Calculated properties

## amorphous form of InGaZnO$_{4}$, O atom (bonded to 3 In; 3.10 Å from the defect) at an O vacancy holding one H (charge -1; as H on metal; the missing O was bonded to 3 In and 1 Zn; nearest metals In at 2.1 Å, Zn at 2.3 Å, In at 2.5 Å, In at 2.8 Å and Ga at 3.0 Å)
HSE06 on r²SCAN geometries results
remark: such values missed their lab check; a learned potential made the glass; it may ionize in a larger cell; metals trap two of the electrons, and in HSE06 such forms are almost never as stable as charge +1; includes a lasting rearrangement of the glass
oxygen-17 quadrupolar coupling C_Q: 6.47 MHz

## amorphous phase of In-Ga-Zn-O with 1:1:4 cation stoichiometry, O atom (bonded to 1 Ga and 3 Zn; 3.42 Å from the defect) at interstitial H (charge +1; as a hydroxyl; nearest metals Zn at 2.3 Å, Zn at 2.5 Å, Zn at 2.5 Å, In at 2.6 Å and Ga at 2.7 Å)
HSE06 on r²SCAN geometries results
remark: such values missed their lab check; a learned potential made the glass
oxygen-17 quadrupolar coupling C_Q: 1.97 MHz

## amorphous phase of In-Ga-Zn-O with 1:3:6 cation stoichiometry, O atom (bonded to 1 In, 1 Ga and 2 Zn; to 1 In, 1 Ga and 1 Zn without the defect; 3.45 Å from the defect) at interstitial H (charge +1; as a hydroxyl; nearest metals Zn at 2.5 Å, Zn at 2.5 Å, Zn at 2.5 Å, In at 2.6 Å and Zn at 3.1 Å)
HSE06 on r²SCAN geometries results
remark: such values missed their lab check; a learned potential made the glass
oxygen-17 quadrupolar coupling C_Q: 4.05 MHz

## amorphous InGaO_x (In/Ga = 2/1), O atom (bonded to 2 In and 1 Ga at 1.93 to 2.13 Å), defect-free, melt-quenched sample 1
LAK on r²SCAN geometries results
remark: such values missed their lab check; a learned potential made the glass
oxygen-17 quadrupolar coupling C_Q: 5.09 MHz

## amorphous phase of In-Ga-Zn-O with 3:1:1 cation stoichiometry, O atom (bonded to 2 Ga and 1 Zn; to 1 In, 2 Ga and 1 Zn without the defect; 3.78 Å from the defect) at interstitial H (charge +1; as a hydroxyl; nearest metals In at 2.6 Å, In at 2.7 Å, In at 2.8 Å, Ga at 2.8 Å and In at 3.0 Å)
HSE06 on r²SCAN geometries results
remark: such values missed their lab check; a learned potential made the glass
oxygen-17 quadrupolar coupling C_Q: 5.01 MHz

## amorphous phase of In-Ga-Zn-O with 3:1:2 cation stoichiometry, O atom (bonded to 1 In, 1 Ga and 2 Zn; 3.38 Å from the defect) at interstitial H (charge -1; as a hydroxyl; nearest metals In at 2.4 Å, In at 2.5 Å, Ga at 2.6 Å, Zn at 2.7 Å and Zn at 2.8 Å)
LAK on r²SCAN geometries results
remark: such values missed their lab check; a learned potential made the glass; metals trap two of the electrons, and in HSE06 such forms are almost never as stable as charge +1
oxygen-17 quadrupolar coupling C_Q: 2.79 MHz

## amorphous phase of In-Ga-Zn-O with 2:2:1 cation stoichiometry, O atom (bonded to 1 In, 2 Ga and 1 Zn; 3.06 Å from the defect) at interstitial H (charge -1; as a hydroxyl; nearest metals Zn at 2.3 Å, Zn at 2.4 Å, Ga at 2.7 Å, Zn at 2.7 Å and Ga at 2.7 Å)
HSE06 on r²SCAN geometries results
remark: such values missed their lab check; a learned potential made the glass; the structure isn't a minimum in HSE06; metals trap two of the electrons, and in HSE06 such forms are almost never as stable as charge +1
oxygen-17 quadrupolar coupling C_Q: 2.86 MHz

## amorphous phase of In-Ga-Zn-O with 5:1:3 cation stoichiometry, O atom (bonded to 4 In; 2.93 Å from the defect) at an O vacancy holding two H (charge 0; as two H on metals; the missing O was bonded to 3 In and 1 Zn; nearest metals In at 1.9 Å, In at 2.5 Å, In at 2.5 Å, Zn at 2.6 Å and In at 3.6 Å)
HSE06 on r²SCAN geometries results
remark: such values missed their lab check; a learned potential made the glass
oxygen-17 quadrupolar coupling C_Q: -1.82 MHz

## amorphous InGaO_x (In/Ga = 1/5), O atom (bonded to 3 Ga; 1.87 Å from the defect) at an O vacancy holding one H (charge -1; as H on metal; the missing O was bonded to 3 Ga; nearest metals Ga at 1.6 Å, In at 1.8 Å, Ga at 2.1 Å, Ga at 3.1 Å and Ga at 3.4 Å)
LAK on r²SCAN geometries results
remark: such values missed their lab check; a learned potential made the glass; metals trap two of the electrons, and in HSE06 such forms are almost never as stable as charge +1
oxygen-17 quadrupolar coupling C_Q: 5.27 MHz

## amorphous InZnO_x (In/Zn = 1/1), O atom (bonded to 2 In and 1 Zn at 2.01 to 2.24 Å), defect-free, melt-quenched sample 2
DFT-r2SCAN results
remark: such values missed their lab check; a learned potential made the glass; the sign means little, as η is near 1
oxygen-17 quadrupolar coupling C_Q: 3.33 MHz
EFG asymmetry parameter η: 1

## amorphous In-Ga-Zn oxide (In:Ga:Zn = 1:3:2), O atom (bonded to 2 Ga and 1 Zn; to 1 In, 2 Ga and 1 Zn without the defect; 2.63 Å from the defect) at an O vacancy holding one H (charge -1; as H on metal; the missing O was bonded to 2 In, 1 Ga and 1 Zn; nearest metals Ga at 1.8 Å, In at 1.9 Å, Zn at 2.6 Å, In at 3.0 Å and Ga at 3.6 Å)
LAK on r²SCAN geometries results
remark: such values missed their lab check; a learned potential made the glass; it may ionize in a larger cell; metals trap two of the electrons, and in HSE06 such forms are almost never as stable as charge +1
oxygen-17 quadrupolar coupling C_Q: 2.36 MHz

## amorphous phase of In-Ga-Zn-O with 2:1:2 cation stoichiometry, O atom (bonded to 3 In and 1 Zn; 2.54 Å from the defect) at an O vacancy holding two H (charge 0; as two H on metals; the missing O was bonded to 2 In and 2 Zn; nearest metals In at 2.2 Å, In at 2.2 Å, Zn at 2.6 Å, Zn at 3.1 Å and In at 3.7 Å)
HSE06 on r²SCAN geometries results
remark: such values missed their lab check; a learned potential made the glass
oxygen-17 quadrupolar coupling C_Q: 1.73 MHz